Calculated properties

| Formula | Case | Method | Remark | Result |
|---|---|---|---|---|
| amorphous In-Zn oxide (In:Zn = 2:1) | In atom (bonded to 6 O; 3.11 Å from the defect) at interstitial H (charge -1; as H on metal; nearest metals In at 1.9 Å, In at 1.9 Å, In at 2.5 Å, In at 3.1 Å and In at 3.4 Å) | r2SCAN | such values missed their lab check, which had only other elements; a learned potential made the glass; the structure isn't a minimum in HSE06; usually not the lowest form at this charge; includes a lasting rearrangement of the glass | ¹¹⁵In nuclear quadrupole coupling constant (C_Q) 194 MHz; EFG asymmetry parameter η 0.20 |
| amorphous In-Ga mixed oxide with a molar In-to-Ga ratio of 1:1 | In atom (bonded to 5 O at 2.05 to 2.28 Å), undefected host, quenched structure no. 8 | LAK on r²SCAN geometries | such values missed their lab check, which had only other elements; a learned potential made the glass | ¹¹⁵In nuclear quadrupole coupling constant (C_Q) 314 MHz |
| amorphous In-Ga mixed oxide with a molar In-to-Ga ratio of 2:1 | In atom (bonded to 6 O; 3.73 Å from the defect) at an O vacancy (charge +2; the missing O was bonded to 3 In; nearest metals In at 1.8 Å, In at 2.1 Å, In at 2.5 Å, In at 3.3 Å and Ga at 3.3 Å) | HSE06 on r²SCAN geometries | such values missed their lab check, which had only other elements; a learned potential made the glass; includes a lasting rearrangement of the glass | ¹¹⁵In nuclear quadrupole coupling constant (C_Q) -235 MHz |
| amorphous In-Zn mixed oxide with a molar In-to-Zn ratio of 5:1 | In atom (bonded to 5 O at 2.08 to 2.24 Å), undefected host, quenched structure no. 5 | r²SCAN with semicore states | such values missed their lab check, which had only other elements; a learned potential made the glass | ¹¹⁵In nuclear quadrupole coupling constant (C_Q) 225 MHz |
| amorphous In-Ga mixed oxide with a molar In-to-Ga ratio of 3:1 | In atom (bonded to 6 O; 2.82 Å from the defect) at interstitial H (charge +1; as a hydroxyl; nearest metals In at 2.4 Å, In at 2.6 Å, In at 2.6 Å, In at 2.8 Å and In at 2.9 Å) | LAK on r²SCAN geometries | such values missed their lab check, which had only other elements; a learned potential made the glass | ¹¹⁵In nuclear quadrupole coupling constant (C_Q) -195 MHz |
| non-crystalline In–Ga–Zn oxide with [In]:[Ga]:[Zn] = 3:2:1 | In atom (bonded to 6 O; 2.85 Å from the defect) at an O vacancy (charge +2; the missing O was bonded to 1 In and 2 Ga; nearest metals In at 2.3 Å, Ga at 2.3 Å, Ga at 2.4 Å, In at 2.9 Å and In at 3.4 Å) | r2SCAN | such values missed their lab check, which had only other elements; a learned potential made the glass; includes a lasting rearrangement of the glass | ¹¹⁵In nuclear quadrupole coupling constant (C_Q) -212 MHz; EFG asymmetry parameter η 0.33 |
| In2O3 in the amorphous phase | In atom (bonded to 5 O; 3.30 Å from the defect) at an O vacancy holding two H (charge 0; as two H on metals; the missing O was bonded to 4 In; nearest metals In at 2.1 Å, In at 2.2 Å, In at 2.4 Å, In at 2.9 Å and In at 3.9 Å) | LAK on r²SCAN geometries | such values missed their lab check, which had only other elements; a learned potential made the glass | ¹¹⁵In nuclear quadrupole coupling constant (C_Q) -119 MHz |
| amorphous InGaZnO4 | In atom (bonded to 6 O; 3.10 Å from the defect) at an O vacancy (charge +2; the missing O was bonded to 2 Ga and 1 Zn; nearest metals Zn at 2.1 Å, Ga at 2.4 Å, Zn at 2.9 Å, Ga at 2.9 Å and In at 3.1 Å) | HSE06 on r²SCAN geometries | such values missed their lab check, which had only other elements; a learned potential made the glass | ¹¹⁵In nuclear quadrupole coupling constant (C_Q) 163 MHz |
| non-crystalline In–Ga–Zn oxide with [In]:[Ga]:[Zn] = 2:1:3 | In atom (bonded to 6 O; 3.59 Å from the defect) at an O vacancy holding one H (charge +1; as H on metal; the missing O was bonded to 2 In and 2 Zn; nearest metals Zn at 1.8 Å, In at 2.0 Å, In at 2.5 Å, Zn at 2.7 Å and In at 3.5 Å) | LAK on r²SCAN geometries | such values missed their lab check, which had only other elements; a learned potential made the glass | ¹¹⁵In nuclear quadrupole coupling constant (C_Q) -160 MHz |
| non-crystalline In–Ga–Zn oxide with [In]:[Ga]:[Zn] = 4:1:1 | In atom (bonded to 5 O; to 6 O without the defect; 3.69 Å from the defect) at an O vacancy holding two H (charge +2; as one H on metal and a hydroxyl; the missing O was bonded to 3 In; nearest metals In at 2.1 Å, In at 2.1 Å, In at 2.2 Å, In at 3.0 Å and In at 3.5 Å) | LAK on r²SCAN geometries | such values missed their lab check, which had only other elements; a learned potential made the glass; the structure isn't a minimum in HSE06; the sign means little, as η is near 1 | ¹¹⁵In nuclear quadrupole coupling constant (C_Q) -210 MHz |
| non-crystalline In–Ga–Zn oxide with [In]:[Ga]:[Zn] = 10:1:1 | In atom (bonded to 5 O at 2.06 to 2.26 Å), undefected host, quenched structure no. 7 | r²SCAN with semicore states | such values missed their lab check, which had only other elements; a learned potential made the glass; the sign means little, as η is near 1 | ¹¹⁵In nuclear quadrupole coupling constant (C_Q) 232 MHz |
| amorphous In-Ga mixed oxide with a molar In-to-Ga ratio of 1:2 | In atom (bonded to 6 O at 2.10 to 2.36 Å), undefected host, quenched structure no. 7 | LAK on r²SCAN geometries | such values missed their lab check, which had only other elements; a learned potential made the glass | ¹¹⁵In nuclear quadrupole coupling constant (C_Q) 248 MHz |
| non-crystalline In–Ga–Zn oxide with [In]:[Ga]:[Zn] = 2:1:1 | In atom (bonded to 6 O; 3.79 Å from the defect) at an O vacancy with one H 2.6 Å away (charge -1; as H on metal; the missing O was bonded to 1 In, 1 Ga and 2 Zn; the metals nearest to the vacant site are Ga at 1.6 Å, In at 1.7 Å, Zn at 2.2 Å, Zn at 2.3 Å and Zn at 3.6 Å) | HSE06 on r²SCAN geometries | such values missed their lab check, which had only other elements; a learned potential made the glass; metals trap two of the electrons, and in HSE06 such forms are almost never as stable as charge +1 | ¹¹⁵In nuclear quadrupole coupling constant (C_Q) -165 MHz |
| non-crystalline In–Ga–Zn oxide with [In]:[Ga]:[Zn] = 2:3:1 | In atom (bonded to 6 O; 3.26 Å from the defect) at an O vacancy holding two H (charge 0; as two H on metals; the missing O was bonded to 1 In and 2 Ga; nearest metals Ga at 2.0 Å, In at 2.1 Å, Ga at 2.5 Å, In at 3.0 Å and Ga at 3.4 Å) | LAK on r²SCAN geometries | such values missed their lab check, which had only other elements; a learned potential made the glass; the sign means little, as η is near 1 | ¹¹⁵In nuclear quadrupole coupling constant (C_Q) 180 MHz |